Calculated properties

MnPb2 in I4/mcm by r²SCAN (remark: not the ground state) -> net magnetic moment μ 1.25 μB/atom
Co-Pt-Ni compound Co3PtNi2, (001)-oriented slab, approximately 10 Å thick, with Fe on the outermost Co sites by GGA-PBEsol -> net magnetic moment μ 1.37 μB/atom